Computed values

Crystal; Symmetry; Functional; Result; experiment
Mn6GaAl; P4/mmm, no. 123; r2SCAN; largest spin magnetic moment in an atom-centered sphere 3.78 μB; -
ScTiIn; Cmcm, no. 63; r2SCAN; largest spin magnetic moment in an atom-centered sphere 1.13 μB; -
Sc3FeSn3; C2/m, no. 12; r2SCAN; largest spin magnetic moment in an atom-centered sphere 2.53 μB; -
BaLaCu2O5; P4/mmm, no. 123; r2SCAN; largest spin magnetic moment in an atom-centered sphere 0.63 μB; -
Ba3MnNpS6; R-3c, no. 167; r2SCAN+rVV10; "largest spin magnetic moment in an atom-centered sphere 4.28 μB; E(best non-AM order) − E(best AM order) -4.0 meV per magnetic atom"; -
TiMn4Ga; C2/m, no. 12; r2SCAN; largest spin magnetic moment in an atom-centered sphere 3.57 μB; -
γ-lithium iron(III) oxide; -; r2SCAN+U; largest spin magnetic moment in an atom-centered sphere 3.96 μB; ordered moment 4.5 μB (tetragonal, for Fe, 77 K)
V6PtAs; Pm-3, no. 200; r2SCAN; largest spin magnetic moment in an atom-centered sphere 0.70 μB; -
Tl4La3PuS8; R-3m, no. 166; r2SCAN+rVV10; largest spin magnetic moment in an atom-centered sphere 4.74 μB; -
Y5As3; P6_3/mcm, no. 193; r2SCAN; largest spin magnetic moment in an atom-centered sphere 0.20 μB; -
Ag2MnGeTe4; Pmn2_1, no. 31; r2SCAN+rVV10; "largest spin magnetic moment in an atom-centered sphere 4.33 μB; E(best non-AM order) − E(best AM order) -6.2 meV per magnetic atom"; -
BiMnIn2S6; P-1, no. 2; r2SCAN; largest spin magnetic moment in an atom-centered sphere 3.70 μB; -
cesium ruthenate (Cs2RuO4); Pnma, no. 62; r2SCAN; "largest spin magnetic moment in an atom-centered sphere 0.79 μB; E(best non-AM order) − E(best AM order) -1.3 meV per magnetic atom"; -
MgMn3Rh4; Pmmm, no. 47; r2SCAN; largest spin magnetic moment in an atom-centered sphere 3.80 μB; -
cesium tetraiodoferrate(III) (CsFeI4); P2_1/c, no. 14; r2SCAN+U+rVV10; "largest spin magnetic moment in an atom-centered sphere 3.82 μB; E(best non-AM order) − E(best AM order) -7.8 meV per magnetic atom"; -
SrTi4O8; C2/m, no. 12; r2SCAN+U; largest spin magnetic moment in an atom-centered sphere 0.67 μB; -